DFT results

formula; space group; system; theory; remark; result
TiCrO4; Pmn21; (100) surface, 4.4 Å film; DFT (PBEsol); -; E_vac − E_VBM 5.15 eV
HfTiAs2Br2; Pm, #6; free-standing 2D crystal, 2L; DFT (LDA); doubtful; E_vac − E_CBM 3.73 eV
gamma-gallium selenide; -; free-standing 2D crystal, 3L; PBE+D3(BJ); -; "average distance from each atom to its closest neighbor 2.468 Å; thickness excluding van der Waals radii 20.72 Å; mean interlayer d-spacing 7.946 Å"
Cu2NF; P-4m2, #115; neutral Cu vacancy, simulation box of 32 atoms; DFT (LDA); -; DOS near EF (about ±0.4 eV) 0.381 states/eV per atom